Computed values

With r2SCAN on r2SCAN+rVV10 geometries, we obtain for a free-standing (101) film of 8 cation layers cut from polar orthorhombic (Pca21) HfO2 (polar axis c, with 2 × (OH⁻ added on the positive face and H⁺ added on the negative face) per 36 Å² cell) (remark: not checked against measurements; sensitive to the arrangement of H) a difference in vacuum energy level, positively poled face minus negatively poled face of 0.00 eV.
Calculations on an isolated slab with 8 metal-atom layers built from bulk ferroelectric Pca21 Hf0.5Zr0.5O2 in the (011) orientation (polar axis c, Hf and Zr in alternate planes, with 3 H2O taken up on each face per 37 Å² cell) with r2SCAN+rVV10 (remark: not checked against measurements; sensitive to the arrangement of H) yield a difference in vacuum energy level, positively poled face minus negatively poled face of -2.30 eV.